compound  system  theory  remark  relative energy referenced to the average of the two adjacent charge states (if positive, not stable at any Fermi level) [eV]
low-density a-InGaZnO4 model with ρ = 4.75 g·cm⁻³  O vacancy with one H 3.6 Å away (charge 0; as H on metal; the missing O was bonded to 1 In, 2 Ga and 1 Zn; the metals nearest to the vacant site are Ga at 1.8 Å, Zn at 2.7 Å, Ga at 3.0 Å, Ga at 3.4 Å and Ga at 3.7 Å)  HSE06  not checked against measurements; a learned potential made the glass  1.44